Li$_{2}$CuAl$_{3}$Ge$_{6}$N$_{12}$ in Pc by r²SCAN → total magnetic moment per atom 0.0 μB/atom
Y$_{3}$Zr$_{2}$Sn$_{2}$Ge(110) in Cmcm by r²SCAN → E$_{vac}$ − E$_{F}$ 3.2 eV
Ti$_{13}$Pt$_{19}$N$_{6}$(110) in Pm-3m by r²SCAN → surface energy σ 2.1 J m⁻²
B1 magnesium telluride, H interstitial defect ($\mathrm{H_{i}}$) by a hydrogen-like model (on r²SCAN's band mass) (remark: a hydrogen-like estimate) → donor energy level below the bottom of the conduction band 0.01 eV, depth of the deepest CTL from the closest band edge 0.01 eV
Mn$_{3}$Os$_{2}$Si in Immm by r²SCAN → cell volume per atom 13 Å^3/atom
AgZr$_{7}$S$_{14}$ in P-3 by r²SCAN+rVV10 → total magnetic moment per atom 0.0 μB/atom
CsNa$_{2}$As(102) in Pmmn by r²SCAN+rVV10 → surface energy σ 0.4 J m⁻²
CsMgAs in P4/nmm, (001) surface by HSE06, as a correction to r²SCAN+rVV10 → HSE06 ionization potential 1.72 eV, electron affinity (EA) from the HSE06 hybrid functional -0.10 eV
Ba$_{4}$Cu$_{3}$O$_{6}$(O$_{2}$) in Cmcm by r²SCAN+U+rVV10 → ρ 5.89 g/cc, ΔE vs. competing phases 20 meV atom⁻¹
Ba$_{6}$Mg$_{11}$F$_{34}$ in P-1 by r²SCAN → E$_{f}$ -4.0 eV atom⁻¹
Sr$_{2}$HfO$_{4}$(001) in P4$_{2}$/ncm by r²SCAN → surface energy σ 0.9 J m⁻²
La$_{4}$PoTe$_{5}$ in Pmc2$_{1}$ by HSE → calculated band gap E$_{g}$ 0.5 eV